Computed values

* K2Na2Eu4Nb2O13 in No. 15: r2SCAN average Bader charge of K 0.85 e, average Bader charge of Na 0.87 e, average Bader charge of Eu 2.07 e, average Bader charge of Nb 2.70 e, average Bader charge of O -1.32 e